Relaxed structures from a DFT study of Sc on Al's site at the threading mixed (a+c) dislocation in AlN (P63mc)

They can include metastable forms and reference structures, such as a clean host or a free molecule. Learned potentials proposed many of the starting structures, and made any amorphous part.

The defect in the dipole's cell (Al335N336Sc), relaxed in r2SCAN:
672
Lattice="18.421 -18.8895 1.8583 18.7425 18.8895 -2.6399 0 0 9.9566" pbc="T T T"
N 16.702 11.746 -1.474
N 22.893 11.659 -1.548
N 19.832 11.861 -1.478
Al 27.494 7.234 -1.411
N 15.286 14.515 -1.377
Al 25.961 9.857 -1.271
N 21.562 14.413 -1.288
N 18.44 14.464 -1.256
Al 24.445 7.204 -1.086
Al 13.475 9.947 -1.146
Al 26.072 4.576 -1.045
Al 15.099 7.198 -1.001
Sc 19.78 9.891 -0.964
Al 22.921 9.865 -1.008
Al 24.465 12.525 -1.026
N 20.375 17.114 -0.985
N 17.285 17.176 -0.98
Al 18.223 7.177 -0.887
Al 21.398 7.167 -0.913
Al 16.602 9.913 -0.947
Al 15.13 12.665 -0.942
Al 27.891 2.031 -0.767
Al 16.824 4.492 -0.795
Al 19.958 4.51 -0.77
Al 23.046 4.502 -0.84
Al 21.418 12.614 -0.828
Al 18.283 12.651 -0.801
Al 34.482 0.988 -0.654
Al 31.4 1.252 -0.679
Al 24.851 1.844 -0.668
Al 18.683 1.811 -0.575
Al 21.771 1.812 -0.597
Al 20.058 15.302 -0.588
Al 16.929 15.36 -0.611
Al 29.574 -0.485 -0.517
Al 23.593 -0.882 -0.371
Al 26.664 -0.804 -0.376
N 31.872 4.678 -0.306
Al 18.889 18.02 -0.285
Al 25.461 -3.564 -0.095
Al 9.438 0.45 -0.073
Al 33.413 3.707 -0.098
N 30.386 -4.279 -0.011
N 7.095 4.415 -0.013
Al 28.649 -3.455 0.128
Al 6.548 0.778 0.051
Al 3.488 0.869 0.057
Al 27.192 -6.241 0.199
Al 13.182 -3.687 0.236
N 28.983 4.641 0.328
N 8.836 7.103 0.309
Al 5.428 3.538 0.387
N 10.374 4.27 0.483
N 27.442 7.25 0.47
N 10.405 9.923 0.468
Al 30.354 -6.121 0.556
N 8.72 -4.666 0.63
Al 8.619 3.433 0.603
N 25.904 9.883 0.614
Al 11.772 -6.375 0.709
Al 30.554 3.87 0.727
Al 7.196 6.209 0.705
N 11.963 7.118 0.659
N 7.177 -7.275 0.788
N 26.055 4.558 0.836
N 24.417 7.21 0.802
N 13.512 9.951 0.773
N 32.625 -1.58 0.896
Al 29.02 6.4 0.886
N 15.122 7.192 0.913
N 22.851 9.887 0.889
N 24.413 12.562 0.861
Al 10.267 -9.021 0.975
Al 10.275 -3.878 0.998
N 13.677 4.408 0.966
Al 10.362 6.124 1.047
N 18.263 7.206 1.02
N 21.368 7.199 0.987
Al 27.477 9.006 1.041
N 16.656 9.925 0.966
N 15.15 12.678 0.968
Al 32.215 -3.404 1.089
N 27.939 1.954 1.117
N 16.853 4.486 1.112
N 19.975 4.5 1.13
N 23.048 4.5 1.052
N 19.774 9.91 1.111
N 18.282 12.632 1.104
N 21.371 12.605 1.071
Al 8.749 -6.415 1.2
N 5.819 -4.572 1.161
N 31.42 1.392 1.217
N 24.876 1.819 1.231
Al 11.933 8.975 1.204
N 34.489 1.044 1.252
N 12.502 1.607 1.331
N 15.608 1.755 1.317
N 18.706 1.795 1.328
N 21.795 1.796 1.304
Al 25.985 6.345 1.307
N 20.01 15.328 1.313
N 16.898 15.37 1.292
N 29.551 -0.526 1.354
Al 27.624 3.745 1.391
Al 13.553 6.256 1.421
Al 24.414 8.984 1.369
Al 13.514 11.789 1.365
N 7.79 -1.969 1.495
N 20.53 -0.913 1.54
N 23.613 -0.904 1.528
N 26.673 -0.839 1.518
Al 12.16 3.435 1.543
Al 22.934 6.3 1.543
Al 15.066 9.022 1.463
Al 22.908 11.655 1.533
N 4.721 -1.825 1.598
N 11.319 -1.335 1.633
N 14.354 -1.002 1.637
N 17.444 -0.924 1.573
Al 34.248 -0.787 1.595
Al 24.62 3.628 1.644
Al 16.707 6.307 1.598
Al 19.838 6.307 1.63
Al 18.207 9.009 1.611
Al 21.34 8.986 1.581
Al 16.687 11.731 1.588
N 18.845 18.057 1.613
N 22.322 -14.387 1.71
N 19.205 -14.337 1.724
Al 7.383 -3.75 1.724
N 22.352 -3.621 1.745
Al 31.312 -0.506 1.746
Al 15.32 3.575 1.72
Al 19.824 11.703 1.674
Al 15.255 14.463 1.685
N 19.25 -3.618 1.761
N 25.485 -3.592 1.813
N 9.413 0.483 1.79
Al 18.452 3.608 1.778
Al 21.552 3.606 1.755
N 33.388 3.789 1.772
Al 18.432 14.407 1.813
Al 21.537 14.367 1.792
Al 18.83 -17.976 1.937
N 16.151 -14.268 1.88
N 20.933 -11.685 1.874
N 24.081 -11.734 1.935
N 22.552 -9.018 1.941
N 20.945 -6.318 1.884
N 24.07 -6.319 1.926
N 16.179 -3.638 1.868
N 6.557 0.82 1.941
Al 23.379 0.915 1.945
Al 26.48 0.995 1.884
Al 29.577 1.387 1.914
N 17.837 -11.644 1.972
N 19.434 -8.991 1.963
N 17.847 -6.31 1.966
Al 4.396 -3.631 1.976
N 28.671 -3.469 2.026
Al 14.128 0.827 2.012
N 3.506 0.901 1.955
Al 17.201 0.892 1.995
Al 20.287 0.902 1.98
Al 33.032 2.009 2.025
N 16.346 -8.98 2.133
N 25.696 -9.023 2.066
N 27.22 -6.256 2.109
N 13.156 -3.762 2.103
Al 17.272 17.128 2.095
Al 20.353 17.078 2.091
Al 20.729 -15.296 2.21
N 14.77 -11.608 2.246
N 14.782 -6.343 2.187
Al 19.024 -1.806 2.215
Al 22.11 -1.802 2.193
Al 25.202 -1.763 2.208
Al 28.296 -1.625 2.21
Al 11.172 0.519 2.177
Al 17.661 -15.257 2.289
Al 15.951 -1.829 2.287
Al 9.484 -1.488 2.332
Al 6.34 -1.015 2.275
Al 3.233 -0.919 2.327
N 5.451 3.574 2.294
Al 22.474 -12.616 2.426
N 13.271 -8.974 2.449
Al 20.822 -4.508 2.386
Al 23.943 -4.496 2.412
Al 12.9 -1.973 2.396
Al 19.375 -12.58 2.45
Al 20.986 -9.901 2.516
Al 19.41 -7.199 2.53
Al 22.512 -7.21 2.503
N 30.405 -6.128 2.479
Al 17.746 -4.508 2.459
N 8.633 3.437 2.494
N 30.418 3.708 2.498
Al 16.32 -12.535 2.64
Al 17.904 -9.878 2.62
Al 24.107 -9.928 2.562
Al 25.652 -7.192 2.611
N 11.719 -6.345 2.588
Al 27.121 -4.408 2.563
Al 8.19 1.593 2.649
N 7.224 6.227 2.614
N 11.729 -11.598 2.666
Al 16.349 -7.204 2.695
Al 14.722 -4.554 2.656
Al 5.106 1.744 2.653
Al 2.021 1.805 2.653
Al 27.246 -9.943 2.759
N 10.147 -3.663 2.769
Al 31.96 4.609 2.807
N 28.961 6.362 2.766
Al 14.844 -9.856 2.88
N 10.21 -8.997 2.857
Al 28.8 -7.114 2.873
N 27.43 8.98 2.924
Al 13.298 -12.484 3.037
Al 13.3 -7.21 3.011
N 32.163 -3.426 2.969
Al 7.098 4.376 3.049
N 10.417 6.125 2.97
N 8.692 -6.363 3.079
Al 11.706 -4.557 3.103
Al 30.426 -4.292 3.076
N 11.968 8.962 3.12
N 25.932 6.312 3.194
Al 11.793 -9.856 3.266
N 27.526 3.671 3.256
N 13.58 6.241 3.332
N 24.376 8.967 3.257
N 13.541 11.795 3.282
Al 10.266 -7.25 3.45
N 12.14 3.446 3.435
Al 29.093 4.618 3.445
N 22.895 6.275 3.436
Al 8.807 7.09 3.369
N 15.084 9.018 3.372
N 22.893 11.66 3.422
N 34.215 -0.756 3.486
N 24.556 3.587 3.535
N 16.703 6.293 3.502
N 19.815 6.288 3.528
N 18.208 9.007 3.515
N 21.319 8.978 3.478
Al 10.378 9.916 3.53
N 16.699 11.749 3.496
N 7.282 -3.666 3.591
N 31.293 -0.521 3.616
N 15.297 3.554 3.626
Al 10.419 4.296 3.568
Al 27.49 7.234 3.569
N 19.826 11.709 3.576
N 15.289 14.512 3.602
Al 8.835 -4.626 3.748
N 18.418 3.583 3.681
N 21.504 3.575 3.654
Al 11.946 7.126 3.719
Al 25.943 9.855 3.705
N 18.455 14.433 3.716
N 21.549 14.388 3.686
N 18.845 -17.939 3.838
N 23.33 0.876 3.846
N 26.432 0.949 3.786
N 29.534 1.328 3.803
Al 13.491 9.946 3.831
Al 7.221 -7.257 3.886
N 4.324 -3.594 3.867
N 14.102 0.793 3.907
N 17.165 0.859 3.894
N 20.244 0.868 3.881
N 33.021 2.055 3.905
Al 26.07 4.579 3.934
Al 24.437 7.208 3.896
Al 32.627 -1.648 3.966
Al 13.654 4.45 4.027
Al 15.107 7.202 3.981
Al 16.638 9.927 4.034
Al 22.885 9.877 3.975
Al 24.461 12.523 3.953
Al 15.132 12.663 4.037
N 20.377 17.104 3.993
N 17.29 17.163 3.997
N 20.745 -15.266 4.112
N 18.983 -1.839 4.114
N 22.072 -1.836 4.094
N 25.17 -1.802 4.11
N 28.258 -1.685 4.105
N 11.154 0.55 4.052
Al 23.04 4.514 4.135
Al 18.255 7.199 4.091
Al 21.369 7.188 4.063
Al 19.782 9.897 4.097
Al 21.411 12.581 4.146
N 17.666 -15.222 4.185
N 15.91 -1.867 4.183
N 9.426 -1.383 4.234
N 6.282 -0.964 4.178
N 3.179 -0.876 4.228
Al 27.891 2.032 4.212
Al 16.832 4.507 4.18
Al 19.959 4.513 4.21
Al 18.285 12.615 4.173
N 19.374 -12.558 4.347
N 22.487 -12.593 4.329
Al 5.831 -4.596 4.258
N 20.793 -4.53 4.286
N 23.928 -4.518 4.319
N 12.881 -2.027 4.275
Al 34.482 0.988 4.325
Al 31.4 1.252 4.3
Al 24.85 1.847 4.309
N 20.981 -9.893 4.415
N 19.386 -7.207 4.426
N 22.504 -7.217 4.407
N 17.704 -4.536 4.352
Al 12.503 1.672 4.401
Al 15.591 1.786 4.391
Al 18.683 1.814 4.403
Al 21.772 1.815 4.381
Al 16.94 15.343 4.363
Al 20.058 15.29 4.391
N 16.304 -12.509 4.526
N 17.883 -9.87 4.512
N 24.118 -9.922 4.47
N 25.662 -7.204 4.524
N 14.661 -4.589 4.54
N 27.121 -4.442 4.479
Al 29.573 -0.484 4.462
N 8.139 1.655 4.54
Al 17.361 -17.032 4.565
N 16.307 -7.216 4.584
Al 7.737 -2.044 4.594
Al 20.51 -0.894 4.617
Al 23.593 -0.881 4.607
Al 26.664 -0.803 4.602
N 1.978 1.846 4.553
N 5.065 1.79 4.552
N 27.274 -9.953 4.675
Al 4.689 -1.864 4.676
Al 11.289 -1.216 4.728
Al 14.341 -0.958 4.713
Al 17.427 -0.899 4.651
N 31.873 4.678 4.672
Al 18.891 18.015 4.693
Al 19.243 -14.369 4.806
Al 22.343 -14.415 4.784
N 14.805 -9.861 4.766
N 28.833 -7.133 4.791
Al 19.238 -3.599 4.84
Al 22.332 -3.601 4.818
N 13.254 -12.5 4.915
N 13.243 -7.237 4.895
Al 25.461 -3.563 4.884
Al 9.438 0.45 4.906
Al 33.414 3.708 4.88
Al 16.211 -14.306 4.974
Al 20.948 -11.697 4.952
Al 24.076 -11.746 5.003
Al 19.445 -8.989 5.044
Al 22.547 -9.015 5.016
Al 17.853 -6.297 5.05
Al 20.937 -6.304 4.961
Al 24.053 -6.304 4.999
N 11.622 -4.636 4.972
N 30.387 -4.28 4.968
Al 16.178 -3.612 4.953
Al 6.548 0.778 5.03
Al 3.488 0.869 5.035
N 7.095 4.415 4.965
Al 17.872 -11.657 5.059
N 11.745 -9.878 5.147
Al 25.676 -9.023 5.133
Al 28.65 -3.455 5.106
Al 16.374 -8.978 5.222
Al 27.193 -6.241 5.177
Al 13.181 -3.686 5.214
Al 14.826 -11.629 5.339
N 10.207 -7.28 5.329
Al 14.804 -6.323 5.281
N 28.984 4.641 5.306
N 8.836 7.103 5.287
Al 5.428 3.538 5.365
N 27.443 7.249 5.448
N 10.403 9.922 5.445
Al 13.315 -8.986 5.544
Al 30.356 -6.123 5.534
N 10.374 4.269 5.461
N 8.717 -4.668 5.609
Al 8.619 3.433 5.581
N 11.963 7.117 5.637
N 25.908 9.881 5.589
Al 11.77 -6.376 5.687
Al 30.554 3.87 5.705
Al 7.195 6.208 5.683
N 13.51 9.95 5.747
Al 11.789 -11.626 5.766
N 7.173 -7.276 5.767
N 26.056 4.556 5.814
N 24.417 7.208 5.783
N 24.416 12.562 5.841
N 32.626 -1.582 5.873
N 13.677 4.407 5.944
Al 29.021 6.399 5.864
N 15.123 7.191 5.895
N 16.64 9.934 5.933
N 22.869 9.894 5.86
N 15.148 12.678 5.948
Al 10.261 -9.022 5.954
Al 10.273 -3.88 5.976
N 23.05 4.496 6.027
Al 10.361 6.124 6.026
N 18.264 7.185 5.987
N 21.368 7.177 5.95
Al 27.48 9.006 6.017
N 19.776 9.904 6.037
N 21.387 12.61 6.034
N 5.817 -4.574 6.139
Al 32.219 -3.405 6.068
N 27.94 1.954 6.095
N 16.852 4.482 6.087
N 19.975 4.497 6.112
N 18.267 12.637 6.068
Al 8.746 -6.417 6.179
N 34.492 1.038 6.23
N 31.422 1.39 6.196
N 24.876 1.817 6.208
Al 11.93 8.975 6.18
N 29.552 -0.527 6.333
N 12.502 1.607 6.309
N 15.608 1.753 6.294
N 18.705 1.793 6.306
N 21.795 1.795 6.282
Al 25.987 6.343 6.286
Al 24.423 8.984 6.348
Al 13.513 11.788 6.342
N 20.01 15.323 6.293
N 16.898 15.369 6.267
Al 27.625 3.744 6.37
Al 13.552 6.255 6.4
Al 15.059 9.023 6.441
N 17.32 -16.991 6.463
N 7.79 -1.97 6.473
N 20.53 -0.913 6.518
N 23.613 -0.904 6.506
N 26.673 -0.839 6.496
Al 12.159 3.435 6.521
Al 22.935 6.294 6.522
Al 18.178 8.99 6.533
Al 21.367 8.967 6.503
Al 22.913 11.656 6.515
N 4.718 -1.832 6.576
N 11.319 -1.335 6.611
N 14.355 -1.002 6.615
N 17.444 -0.925 6.552
Al 34.252 -0.795 6.572
Al 24.621 3.626 6.621
Al 16.707 6.3 6.577
Al 19.839 6.304 6.613
Al 16.684 11.732 6.57
Al 19.826 11.734 6.597
N 18.845 18.055 6.59
N 22.322 -14.386 6.688
N 19.205 -14.337 6.702
Al 7.38 -3.751 6.703
N 19.25 -3.618 6.74
N 22.352 -3.621 6.723
Al 31.313 -0.507 6.724
Al 15.319 3.572 6.698
Al 21.553 3.605 6.733
Al 15.255 14.464 6.662
N 16.179 -3.639 6.846
N 25.485 -3.592 6.792
N 9.412 0.482 6.769
Al 18.451 3.606 6.755
N 33.389 3.786 6.75
Al 18.429 14.406 6.796
Al 21.54 14.367 6.773
Al 18.83 -17.975 6.915
N 16.151 -14.267 6.859
N 20.933 -11.685 6.852
N 24.081 -11.734 6.913
N 19.434 -8.991 6.941
N 22.552 -9.018 6.919
N 17.848 -6.31 6.944
N 20.945 -6.318 6.862
N 24.07 -6.319 6.905
N 6.556 0.818 6.92
N 3.506 0.898 6.933
Al 23.379 0.914 6.923
Al 26.48 0.995 6.862
Al 29.578 1.388 6.892
N 17.837 -11.643 6.95
N 25.696 -9.023 7.044
Al 4.388 -3.641 6.95
N 28.671 -3.47 7.004
Al 14.128 0.827 6.99
Al 17.2 0.891 6.973
Al 20.287 0.901 6.958
Al 33.034 2.006 7.003
N 16.346 -8.98 7.111
N 27.22 -6.256 7.087
N 13.156 -3.762 7.081
Al 17.272 17.128 7.073
Al 20.353 17.077 7.069
Al 20.729 -15.295 7.189
N 14.77 -11.607 7.224
N 14.783 -6.343 7.165
Al 19.024 -1.806 7.193
Al 22.109 -1.803 7.171
Al 25.202 -1.763 7.186
Al 28.297 -1.626 7.188
Al 11.172 0.519 7.156
Al 17.661 -15.256 7.268
Al 15.951 -1.829 7.265
Al 9.484 -1.491 7.31
Al 6.338 -1.018 7.253
Al 3.233 -0.923 7.305
N 5.451 3.573 7.273
Al 19.375 -12.58 7.429
Al 22.474 -12.616 7.404
N 13.272 -8.974 7.427
Al 17.746 -4.508 7.437
Al 20.822 -4.508 7.364
Al 23.943 -4.496 7.39
Al 12.9 -1.973 7.374
Al 20.986 -9.901 7.494
Al 24.107 -9.928 7.54
Al 19.41 -7.199 7.508
Al 22.512 -7.21 7.481
N 30.404 -6.128 7.457
Al 27.121 -4.408 7.541
N 8.633 3.436 7.471
N 30.419 3.706 7.475
Al 16.32 -12.535 7.618
N 11.729 -11.599 7.645
Al 17.904 -9.878 7.599
Al 25.651 -7.192 7.589
N 11.72 -6.345 7.566
Al 14.722 -4.554 7.634
Al 8.19 1.592 7.627
Al 5.106 1.743 7.631
Al 2.022 1.803 7.631
N 7.223 6.226 7.592
Al 27.245 -9.943 7.736
Al 16.349 -7.204 7.674
N 10.148 -3.662 7.747
N 28.965 6.36 7.744
N 10.212 -8.997 7.834
Al 31.961 4.607 7.785
Al 14.844 -9.855 7.858
Al 28.799 -7.115 7.851
N 32.163 -3.426 7.947
N 10.414 6.124 7.948
N 27.44 8.979 7.899
Al 13.299 -12.484 8.015
Al 13.3 -7.21 7.989
Al 7.098 4.376 8.027
N 8.693 -6.363 8.058
Al 11.706 -4.557 8.081
Al 30.426 -4.292 8.053
N 11.958 8.962 8.097
Al 11.794 -9.856 8.243
N 27.528 3.669 8.234
N 25.94 6.307 8.171
N 24.412 8.964 8.234
N 13.573 6.236 8.309
Al 8.805 7.09 8.347
N 15.051 9.016 8.35
N 13.537 11.796 8.26
Al 10.267 -7.25 8.428
N 12.138 3.444 8.413
Al 29.095 4.617 8.423
N 22.912 6.25 8.416
N 18.069 8.925 8.412
N 21.45 8.901 8.373
N 34.216 -0.757 8.463
N 24.561 3.58 8.513
Al 10.417 4.296 8.546
N 16.685 6.263 8.482
N 19.814 6.293 8.517
Al 10.372 9.916 8.507
N 7.283 -3.666 8.568
N 31.293 -0.522 8.595
N 15.291 3.543 8.605
N 21.505 3.572 8.633
Al 8.836 -4.626 8.726
N 18.417 3.579 8.66
Al 11.942 7.126 8.696
N 18.846 -17.944 8.816
N 4.324 -3.595 8.841
N 23.33 0.874 8.825
N 26.433 0.948 8.765
N 29.534 1.328 8.781
Al 7.224 -7.258 8.863
Al 32.628 -1.648 8.945
N 14.1 0.789 8.886
N 17.164 0.857 8.872
N 20.243 0.866 8.859
N 33.021 2.055 8.882
N 11.153 0.549 9.031
Al 13.651 4.447 9.005
N 20.746 -15.268 9.091
N 18.983 -1.84 9.092
N 22.071 -1.836 9.073
N 25.17 -1.802 9.088
N 28.258 -1.686 9.083
N 17.666 -15.224 9.163
Al 5.831 -4.596 9.235
N 15.909 -1.868 9.161
N 9.426 -1.384 9.212
N 6.281 -0.964 9.155
N 3.179 -0.877 9.206
N 19.374 -12.559 9.325
N 22.487 -12.593 9.307
N 17.704 -4.536 9.331
N 20.793 -4.53 9.264
N 23.927 -4.519 9.298
N 12.88 -2.028 9.253
N 20.981 -9.893 9.394
N 24.118 -9.923 9.448
N 19.386 -7.208 9.404
N 22.504 -7.217 9.385
Al 12.503 1.671 9.379
Al 15.588 1.78 9.37
Al 17.363 -17.035 9.543
N 16.304 -12.51 9.504
N 17.883 -9.87 9.491
N 25.661 -7.204 9.502
N 14.661 -4.589 9.518
N 27.12 -4.442 9.458
N 8.139 1.655 9.518
N 1.978 1.845 9.531
N 5.065 1.79 9.53
N 16.307 -7.216 9.563
Al 7.737 -2.044 9.572
Al 17.427 -0.901 9.629
Al 20.51 -0.895 9.595
N 27.271 -9.953 9.653
N 14.806 -9.861 9.744
Al 4.689 -1.865 9.653
Al 11.289 -1.216 9.705
Al 14.34 -0.961 9.692
Al 19.243 -14.37 9.784
Al 22.343 -14.416 9.762
N 28.831 -7.133 9.769
Al 19.237 -3.6 9.819
Al 22.332 -3.601 9.797
N 13.255 -12.501 9.893
Al 20.948 -11.698 9.931
N 13.244 -7.237 9.874
Al 20.937 -6.305 9.94
N 11.623 -4.636 9.949
Al 16.178 -3.612 9.932
Al 16.212 -14.308 9.952
Al 17.873 -11.658 10.037
Al 24.075 -11.746 9.982
Al 19.445 -8.989 10.022
Al 22.547 -9.015 9.994
Al 17.854 -6.297 10.028
Al 24.053 -6.304 9.978
N 11.749 -9.879 10.124
Al 25.675 -9.023 10.111
Al 16.375 -8.978 10.2
Al 14.827 -11.63 10.318
N 10.21 -7.28 10.307
Al 14.804 -6.323 10.26
Al 13.317 -8.986 10.522
Al 11.791 -11.626 10.743
N 17.32 -16.992 11.44
